Simulation summary

Cu3SiO4 [I-42m] was studied in DFT-r2SCAN, where its interband ε2 (2 eV) equals 1.0.